Computed values

(110)-oriented Pt3Co surface (P4/mmm), 7.7 Å thick film
functional: mTASK
DOS spin polarization near EF: -25.24 %
largest on-site spin moment: 2.409 μB

Fe2TiO5 (C2/c)
functional: PBEsol+DMFT
long-time d-shell moment in the paramagnet (maximum over sites): 4.665 μB
largest instantaneous d-electron local moment: 4.698 μB

(100)-oriented Y2La2Ge2O surface (I4/mmm), 9.1 Å thick film
functional: HISS
calculated band gap Eg: 0.00 eV

(100)-oriented GaBaSbF surface (P4/nmm), 7.2 Å thick film
functional: GGA-PBEsol
surface energy per unit area: 0.45 J m-2

Co2Ni3Cu2 (I4mm), neutral Cu vacancy (next to 8 Cu and 4 Ni), 35-atom cell
functional: BEEF-vdW
density of states within about 0.4 eV of the Fermi energy: 1.013 states/eV per atom
DOS spin polarization near EF: -64.48 %
total spin moment ms of the cell: 25.27 μB
largest on-site spin moment: 1.716 μB

Ru (R-3m), (11-20) surface, 4.0 Å film
functional: AM05
density of states within about 0.2 eV of the Fermi energy: 1.528 states/eV per atom

Hf2S3Se, sheet
functional: HSE03
calculated largest spacing between adjacent energy levels near the Fermi level: 1.509 eV
calculated highest occupied to lowest unoccupied eigenvalue gap: 1.509 eV

Ti5Al11 (P4mm), neutral Al vacancy (site 5 of 7), 32-atom cell, Ti-rich
functional: GGA-PBEsol
E_form: 1.90 eV

La6Ni4N6Sb3P (Amm2)
functional: r²SCAN
crystal density: 7.264 g/cm³
mean distance to the closest neighbouring atom: 2.232 Å
unit-cell parameter a: 5.569 Å
unit-cell edge length b: 5.561 Å
lattice constant c: 22.86 Å
mean nearest-neighbour (NN) separation for phosphorus: 1.706 Å

In3Ir2Sc3, (10-10) film, thickness t ≈ 13 Å (ordered-cell indices)
functional: HSE
calculated band gap Eg: 0.00 eV

La2YCu3O6 (C2/m), (110) surface, 7.2 Å film
functional: GGA-PBEsol
surface energy per unit area: 0.71 J m-2

Zn5Cd2S7 (R3m), N dopant on a S site (site 5 of 7), 1 of 21 replaced
functional: MACE-MPA-0 (machine-learned potential)
ΔE_sub: 2.96 eV